RPBE on rescaled r2SCAN geometries run on zirconium nitride (ZrN) in Fm3̄m, self-supporting film (orientation (100), thickness 0.23 nm), 1 atom thick, at 300 K, current in the [011] direction (remark: not checked against measurements; functionals differ widely on its moments) finished: ballistic conductance per width G/W at -0.2 eV relative to the Fermi level = 2.84 G₀/nm, ballistic conductance per width G/W at -0.1 eV relative to the Fermi level = 3.37 G₀/nm, ballistic conductance per width G/W at +0.1 eV relative to the Fermi level = 3.87 G₀/nm, ballistic conductance per width G/W at +0.2 eV relative to the Fermi level = 4.27 G₀/nm
r2SCAN run on molybdenum nitride (Mo₂N) in I4₁/amd, self-supporting film (orientation (001), thickness 1.19 nm), 18 atomic planes thick, at 300 K, I ∥ the better-conducting in-plane <100> axis (remark: not checked against measurements) finished: ballistic conductance per width G/W at -0.2 eV relative to the Fermi level = 12.2 G₀/nm, ballistic conductance per width G/W at -0.1 eV relative to the Fermi level = 11.1 G₀/nm, ballistic conductance per width G/W at +0.1 eV relative to the Fermi level = 10.3 G₀/nm, ballistic conductance per width G/W at +0.2 eV relative to the Fermi level = 11.3 G₀/nm
PBEsol + non-self-consistent spin-orbit coupling on rescaled r2SCAN geometries run on NbP in I41md, free-standing 1.75 nm thick (112) film, 16 atomic layers, unlike faces with the top one Nb-terminated, 300 K, current along [11-1] (remark: not checked against measurements; functionals differ widely on its moments) finished: ballistic conductance per width G/W at -0.2 eV relative to the Fermi level = 3.24 G₀/nm, ballistic conductance per width G/W at -0.1 eV relative to the Fermi level = 2.84 G₀/nm, ballistic conductance per width G/W at +0.1 eV relative to the Fermi level = 3.24 G₀/nm, ballistic conductance per width G/W at +0.2 eV relative to the Fermi level = 4.65 G₀/nm
PBEsol + non-self-consistent spin-orbit coupling on rescaled r2SCAN geometries run on tungsten silicide (WSi₂) in I4/mmm, self-supporting film (orientation (110), thickness 1.14 nm), slab of 5 atomic layers, ordered N adlayer (5.6 atoms/nm²) on the top surface, 300 K, transport along [11̄0] (remark: not checked against measurements) finished: ballistic Landauer conductance per width = 6.41 G₀/nm, area-specific ballistic conductance G_bal/A = 0.438 ×10¹⁵ S/m², ballistic G/A as a fraction of the bulk value = 3.32, fraction of bulk conductivity at the same constant scattering time = 1.35, fraction of the adsorbate-free film's ballistic conductance along the same lattice direction = 1.02
r2SCAN run on hafnium nitride (HfN) in Fm3̄m, self-supporting film (orientation (100), thickness 1.35 nm), number of atomic layers: 6, T: 300 K, transport axis: [011] (remark: not checked against measurements) finished: ballistic Landauer conductance per width = 15.7 G₀/nm, area-specific ballistic conductance G_bal/A = 0.899 ×10¹⁵ S/m², ballistic G/A as a fraction of the bulk value = 0.779, fraction of bulk conductivity at the same constant scattering time = 0.715
r2SCAN run on Ta in Im3̄m, self-supporting film (orientation (111), thickness 2.96 nm), number of atomic layers: 31, T: 300 K, transport axis: [12̄1] (remark: not checked against measurements; magnetic here, unlike the bulk, perhaps spuriously; functionals differ widely on its moments) finished: ballistic Landauer conductance per width = 28.9 G₀/nm, area-specific ballistic conductance G_bal/A = 0.757 ×10¹⁵ S/m², ballistic G/A as a fraction of the bulk value = 0.441, fraction of bulk conductivity at the same constant scattering time = 0.239, percentage of ballistic conductance from the spin channel that dominates transport = 50 %
PBEsol + non-self-consistent spin-orbit coupling on rescaled r2SCAN geometries run on TaC in Fm-3m, free-standing 1.12 nm thick (100) film, 5 atomic layers, 300 K, current along [001] (remark: not checked against measurements) finished: ballistic conductance per width G/W at -0.2 eV relative to the Fermi level = 12.9 G₀/nm, ballistic conductance per width G/W at -0.1 eV relative to the Fermi level = 13.3 G₀/nm, ballistic conductance per width G/W at +0.1 eV relative to the Fermi level = 13.5 G₀/nm, ballistic conductance per width G/W at +0.2 eV relative to the Fermi level = 13.4 G₀/nm
PBEsol on rescaled r2SCAN geometries run on Al-Hf compound Al₃Hf in I4/mmm, self-supporting film (orientation (101), thickness 0.45 nm), tI8 D0₂₂ lattice, 5-layer slab cut 0.90 Å above the next Al layer, Al termination top and bottom, at 300 K, current parallel to [010] (remark: not checked against measurements) finished: ballistic Landauer conductance per width = 4.71 G₀/nm, area-specific ballistic conductance G_bal/A = 0.816 ×10¹⁵ S/m², ballistic G/A as a fraction of the bulk value = 1.57, fraction of bulk conductivity at the same constant scattering time = 1.42
r2SCAN run on Sc-Al compound ScAl in Pm3̄m, self-supporting film (orientation (111), thickness 3.02 nm), 31 atomic layers, Al-terminated on both sides, T = 300 K, transport along [12̄1] (remark: not checked against measurements) finished: ballistic conductance per width G/W at -0.2 eV relative to the Fermi level = 9.93 G₀/nm, ballistic conductance per width G/W at -0.1 eV relative to the Fermi level = 9.47 G₀/nm, ballistic conductance per width G/W at +0.1 eV relative to the Fermi level = 10.4 G₀/nm, ballistic conductance per width G/W at +0.2 eV relative to the Fermi level = 11.3 G₀/nm
PBEsol on rescaled r2SCAN geometries run on Pd-Al compound Pd₂Al₃ in P3̄m1, self-supporting film (orientation (0001), thickness 2.06 nm), 20 atomic layers thick, terminated on each side by Al 1.02 Å above the next Pd plane before relaxation, current in the [112̄0] direction at 300 K (remark: not checked against measurements) finished: ballistic Landauer conductance per width = 14.0 G₀/nm, area-specific ballistic conductance G_bal/A = 0.525 ×10¹⁵ S/m², ballistic G/A as a fraction of the bulk value = 0.941, fraction of bulk conductivity at the same constant scattering time = 0.963
RPBE on rescaled r2SCAN geometries run on CoSi in P213, free-standing 1.86 nm thick (110) film, 36 atomic layers, both faces Si-terminated and cut 0.58 Å above the next Co/Si layer, 300 K, current along [1-10] (remark: not checked against measurements; functionals differ widely on its moments) finished: ballistic conductance per width G/W at -0.2 eV relative to the Fermi level = 7.37 G₀/nm, ballistic conductance per width G/W at -0.1 eV relative to the Fermi level = 5.17 G₀/nm, ballistic conductance per width G/W at +0.1 eV relative to the Fermi level = 4.28 G₀/nm, ballistic conductance per width G/W at +0.2 eV relative to the Fermi level = 4.94 G₀/nm
r2SCAN run on Al-Zr compound Al₃Zr in I4/mmm, self-supporting film (orientation (001), thickness 2.8 nm), D0₂₃, 19 layers, double-sided Al termination with the cleavage plane 2.14 Å above the next Al/Zr layer, 300 K, conduction along [010] (remark: not checked against measurements) finished: ballistic conductance per width G/W at -0.2 eV relative to the Fermi level = 14.4 G₀/nm, ballistic conductance per width G/W at -0.1 eV relative to the Fermi level = 15.4 G₀/nm, ballistic conductance per width G/W at +0.1 eV relative to the Fermi level = 16.9 G₀/nm, ballistic conductance per width G/W at +0.2 eV relative to the Fermi level = 17.5 G₀/nm
PBEsol on rescaled r2SCAN geometries run on Ni-Al compound Ni₂Al₃ in P3̄m1, self-supporting film (orientation (101̄0), thickness 0.42 nm), 4 atomic layers, Al-terminated on both sides, T = 300 K, transport along [0001] (remark: not checked against measurements; very sensitive to the Fermi level) finished: ballistic conductance per width G/W at -0.2 eV relative to the Fermi level = 1.14 G₀/nm, ballistic conductance per width G/W at -0.1 eV relative to the Fermi level = 0.552 G₀/nm, ballistic conductance per width G/W at +0.1 eV relative to the Fermi level = 1.49 G₀/nm, ballistic conductance per width G/W at +0.2 eV relative to the Fermi level = 1.83 G₀/nm
PBEsol + non-self-consistent spin-orbit coupling on rescaled r2SCAN geometries run on Ru2Al3 in I4/mmm, free-standing 0.36 nm thick (101) film, 6 atomic layers, both faces Al-terminated and cut 0.58 Å above the next Al layer, 300 K, current along [1-1-1] (remark: not checked against measurements; partly reconstructed from the ideal cut) finished: ballistic conductance per width G/W at -0.2 eV relative to the Fermi level = 2.45 G₀/nm, ballistic conductance per width G/W at -0.1 eV relative to the Fermi level = 1.97 G₀/nm, ballistic conductance per width G/W at +0.1 eV relative to the Fermi level = 1.51 G₀/nm, ballistic conductance per width G/W at +0.2 eV relative to the Fermi level = 1.68 G₀/nm
RPBE on rescaled r2SCAN geometries run on Os-Al compound Os₂Al₃ in I4/mmm, self-supporting film (orientation (110), thickness 1.76 nm), number of atomic layers: 8, T: 300 K, transport axis: [11̄1̄] (remark: not checked against measurements) finished: ballistic Landauer conductance per width = 8.08 G₀/nm, area-specific ballistic conductance G_bal/A = 0.352 ×10¹⁵ S/m², ballistic G/A as a fraction of the bulk value = 1.18, fraction of bulk conductivity at the same constant scattering time = 0.759
RPBE on rescaled r2SCAN geometries run on AuAl2 in Fm-3m, free-standing 1.73 nm thick (111) film, 15 atomic layers, both faces Al-terminated and cut 0.87 Å above the next Au layer, 300 K, current along [1-21] (remark: not checked against measurements) finished: ballistic Landauer conductance per width = 14.2 G₀/nm, area-specific ballistic conductance G_bal/A = 0.626 ×10¹⁵ S/m², ballistic G/A as a fraction of the bulk value = 0.859, fraction of bulk conductivity at the same constant scattering time = 0.689
PBEsol on rescaled r2SCAN geometries run on osmium silicide (OsSi) in Pm3̄m, self-supporting film (orientation (100), thickness 0.44 nm), 3 atomic layers, Si-terminated on both sides, T = 300 K, transport along [011] (remark: not checked against measurements) finished: ballistic conductance per width G/W at -0.2 eV relative to the Fermi level = 5.18 G₀/nm, ballistic conductance per width G/W at -0.1 eV relative to the Fermi level = 4.47 G₀/nm, ballistic conductance per width G/W at +0.1 eV relative to the Fermi level = 5.20 G₀/nm, ballistic conductance per width G/W at +0.2 eV relative to the Fermi level = 5.15 G₀/nm
RPBE on rescaled r2SCAN geometries run on Ti-Al compound TiAl in P4/mmm, self-supporting film (orientation (111), thickness 1.16 nm), orientations relative to the four-atom cell axes, thickness of 5 atomic planes, conduction along [11̄0] at 300 K (remark: not checked against measurements) finished: ballistic Landauer conductance per width = 7.44 G₀/nm, area-specific ballistic conductance G_bal/A = 0.493 ×10¹⁵ S/m², ballistic G/A as a fraction of the bulk value = 0.585, fraction of bulk conductivity at the same constant scattering time = 0.412, majority-spin ballistic conductance fraction G_maj/(G_maj + G_min) = 50 %
r2SCAN run on Al2Sc in Fd-3m, free-standing 1.16 nm thick (110) film, 9 atomic layers, both faces Al-terminated, 300 K, current along [1-10] (remark: not checked against measurements) finished: ballistic Landauer conductance per width = 6.34 G₀/nm, area-specific ballistic conductance G_bal/A = 0.424 ×10¹⁵ S/m², ballistic G/A as a fraction of the bulk value = 0.780, fraction of bulk conductivity at the same constant scattering time = 0.699
RPBE on rescaled r2SCAN geometries run on Cu-Al compound CuAl₂ in I4/mcm, self-supporting film (orientation (110), thickness 3.11 nm), 29-layer slab, Al-terminated on both sides, outermost Al–Al interlayer spacing 1.35 Å before relaxation, ordered F adlayer on the top surface at 4.9 atoms/nm², transport along [11̄1̄] at 300 K (remark: not checked against measurements) finished: ballistic conductance per width G/W at -0.2 eV relative to the Fermi level = 27.2 G₀/nm, ballistic conductance per width G/W at -0.1 eV relative to the Fermi level = 27.9 G₀/nm, ballistic conductance per width G/W at +0.1 eV relative to the Fermi level = 27.8 G₀/nm, ballistic conductance per width G/W at +0.2 eV relative to the Fermi level = 26.6 G₀/nm
r2SCAN run on tantalum nitride (TaN) in P6̄m2, self-supporting film (orientation (0001), thickness 3.03 nm), 21 atomic layers, Ta-terminated on both sides, T = 300 K, transport along [112̄0] (remark: not checked against measurements; magnetic here, unlike the bulk, perhaps spuriously; functionals differ widely on its moments; another spin state competes) finished: ballistic conductance per width G/W at -0.2 eV relative to the Fermi level = 10.9 G₀/nm, ballistic conductance per width G/W at -0.1 eV relative to the Fermi level = 8.97 G₀/nm, ballistic conductance per width G/W at +0.1 eV relative to the Fermi level = 6.38 G₀/nm, ballistic conductance per width G/W at +0.2 eV relative to the Fermi level = 5.99 G₀/nm
RPBE on rescaled r2SCAN geometries run on Cu in Fm3̄m, self-supporting film (orientation (100), thickness 1.07 nm), slab of 6 atomic layers, ordered N adlayer (7.8 atoms/nm²) on the top surface, 300 K, transport along [001] (remark: not checked against measurements) finished: ballistic conductance per width G/W at -0.2 eV relative to the Fermi level = 9.06 G₀/nm, ballistic conductance per width G/W at -0.1 eV relative to the Fermi level = 8.75 G₀/nm, ballistic conductance per width G/W at +0.1 eV relative to the Fermi level = 9.35 G₀/nm, ballistic conductance per width G/W at +0.2 eV relative to the Fermi level = 9.98 G₀/nm
PBEsol run on Co in P6₃/mmc, self-supporting film (orientation (0001), thickness 1.19 nm), slab of 6 atomic layers, ordered N adlayer (9.6 atoms/nm²) on the top surface, 300 K, transport along [11̄00] (remark: not checked against measurements) finished: ballistic Landauer conductance per width = 15.4 G₀/nm, area-specific ballistic conductance G_bal/A = 1.01 ×10¹⁵ S/m², ballistic G/A as a fraction of the bulk value = 0.925, fraction of bulk conductivity at the same constant scattering time = 0.675, majority-spin ballistic conductance fraction G_maj/(G_maj + G_min) = 44 %
PBEsol + non-self-consistent spin-orbit coupling on rescaled r2SCAN geometries run on TaSi2 in P6222, free-standing 0.87 nm thick (0001) film, 4 atomic layers, 300 K, current along [10-10] (remark: not checked against measurements) finished: ballistic conductance per width G/W at -0.2 eV relative to the Fermi level = 5.96 G₀/nm, ballistic conductance per width G/W at -0.1 eV relative to the Fermi level = 6.01 G₀/nm, ballistic conductance per width G/W at +0.1 eV relative to the Fermi level = 5.97 G₀/nm, ballistic conductance per width G/W at +0.2 eV relative to the Fermi level = 5.84 G₀/nm